First-principles data

Compound & Case & Theory & Remark & Overall reaction energy per atom removed [eV] \\
\hline
fluorinated (-111)-oriented slab of monoclinic HfO₂ with 18.3 × 10¹⁴ fluorine atoms per cm² & reaction Hf* + 4 F* + Hhfac(g) → Hf vacancy + HfF3(hfac)(g) + HF(g) at a top Hf atom (originally bonded to 6 F; already out on the surface, 6.3 Å from its lattice site), with surface reconstruction, 1.31 nm² surface cell & HSE06-D3(BJ)//r2SCAN+rVV10 & r2SCAN+rVV10 missed its lab check on which materials etch; the surface has many rebuilt forms, and lower ones may exist; the surface is metastable, as it has a lower form & 2.35 \\